DFT results

hydroxylated rutile-type SnO₂(110) with 4.7 μ1-OH and 4.7 μ2-OH per nm², reaction O-H* + MoCl5 → O-MoCl4* + HCl at a full inhibitor layer of (dimethylamino)trimethylsilane (bound by SiMe3(NMe2) + H* → SiC3H9* + C2H7N; 2.3 per nm²), less one molecule per cell,, supercell area 1.29 nm², p_gas = 10 Pa | transition-state theory on r²SCAN+rVV10 (remark: not checked against measurements; sensitive to the slab's thickness; with estimated vibrations) | log10 of the net turnover frequency in s⁻¹ at 250 °C, neglecting competing reactions 4.1 | log10 of the net turnover frequency in s⁻¹ at 400 °C, neglecting competing reactions 3.7 | log10 of the net turnover frequency in s⁻¹ at 550 °C, neglecting competing reactions 3.1
bare TiN(100), reaction [C2H2N3]* + Mo(CO)6 → [C2H2N3]Mo(CO)5* + CO at a full inhibitor layer of 1,2,4-triazole (bound by triazole → C2H2N3* + ½ H2; 5.6 per nm²), 1.78 nm² cell | rev-vdW-DF2//r²SCAN+rVV10 (remark: not checked against measurements) | reaction energy before product desorption, relative to the separated reactants -0.11 eV | reaction energy including product desorption, relative to the separated reactants 0.11 eV
α-cristobalite SiO₂(101) surface with 4.9 NH₂ groups per nm², reaction N-H* + HfCp(NMe2)3 → N-Hf(C5H5)(NMe2)2* + HNMe2 (HfCp(NMe2)3 = (cyclopentadienyl)tris(dimethylamido)hafnium), in-plane cell area 1.63 nm² | r²SCAN+rVV10 (remark: this method missed its lab check on barriers; the slab has a lower form; the surface is metastable, as it has a lower form) | activation barrier from the adsorbed state 0.55 eV | transition-state energy relative to the separated reactants -0.36 eV
amorphous HfO2 with 6.7 OH per nm², reaction [C4H7O2]* + Hf(NMe2)4 → NMe2* + [C4H7O2]Hf(NMe2)3* (Hf(NMe2)4 = tetrakis(dimethylamido)hafnium) at a full inhibitor layer of butanoic acid (bound by nPrCOOH + OH* → C4H7O2* + H2O; 5.0 per nm²), 1.19 nm² cell, gas at 10 Pa | transition-state theory on rev-vdW-DF2//r²SCAN+rVV10 (remark: not checked against measurements; from a constrained structure, not a true saddle; one patch of a glass that a learned potential made; with estimated vibrations) | Arrhenius activation energy of the surface reaction starting from the adsorbed state at 250 °C 3.61 eV | log10 of the first-order rate constant for reaction of the adsorbed species, in s⁻¹, at 250 °C -27.3 | log10 of the reaction probability per surface collision at 250 °C -41.5
clean Cu(100), reaction MoCl5 → MoCl4* + Cl* at a full inhibitor layer of butanethiol (bound by BuSH → C4H9S* + ½ H2; 5.9 per nm²), in-plane cell area 1.01 nm² | optB88-vdW//r²SCAN+rVV10 (remark: not checked against measurements; a product has no bond to the surface, and might desorb) | reaction energy before product desorption, relative to the separated reactants -0.68 eV
amorphous Al₂O₃ with 7.2 OH/nm², reaction O-[C10H23Si]* + MoO2Cl2 → O-MoOCl2(O[C10H23Si])* at a full inhibitor layer of (dimethylamino)dimethyl(octyl)silane (bound by SiMe2(nOct)(NMe2) + H* → SiC10H23* + C2H7N; 2.7 per nm²), less one molecule per cell,, supercell area 1.11 nm², p_gas = 10 Pa | transition-state theory on optB88-vdW//r²SCAN+rVV10 (remark: not checked against measurements; one patch of a glass that a learned potential made; the product can fall back, so it assumes a further step that takes 1 s; the slab has a lower form; with estimated vibrations) | log10 of the net turnover frequency in s⁻¹ at 250 °C, neglecting competing reactions -7.2 | log10 of the net turnover frequency in s⁻¹ at 400 °C, neglecting competing reactions -8.9 | log10 of the net turnover frequency in s⁻¹ at 550 °C, neglecting competing reactions -10.1
NH₂/H-terminated Si(100)-(2×1) (one of each per dimer, all NH₂ on the same side of the dimer row), reaction [C4H9S]* + HfCl4 → Cl* + [C4H9S]HfCl3 at a full inhibitor layer of butanethiol (bound by BuSH + NH2* → C4H9S* + NH3; 3.4 per nm²), less one molecule per cell,, supercell area 1.18 nm², p_gas = 10 Pa | transition-state theory on HSE06-D3(BJ)//r²SCAN+rVV10 (remark: not checked against measurements; an unconfirmed saddle; with estimated vibrations) | Arrhenius activation energy of the surface reaction starting from the adsorbed state at 250 °C 1.39 eV | log10 of the first-order rate constant for reaction of the adsorbed species, in s⁻¹, at 250 °C -0.3 | log10 of the reverse rate constant in s⁻¹ at 250 °C 7.3 | log10 of the reaction probability per surface collision at 250 °C -4.9
bare W(110), reaction SiH2I2 → SiH2I* + I* at a full inhibitor layer of butanethiol (bound by BuSH → C4H9S* + ½ H2; 6.1 per nm²), less one molecule per cell,, 1.48 nm² cell, gas at 10 Pa | transition-state theory on optB88-vdW//r²SCAN+rVV10 (remark: not checked against measurements; from a constrained structure, not a true saddle; the inhibitors move aside, over an unknown barrier; the reference layer relaxed to a lower form; the top may be a constrained point on the way into the layer; with estimated vibrations) | log10 of the first-order rate constant for reaction of the adsorbed species, in s⁻¹, at 400 °C 10.3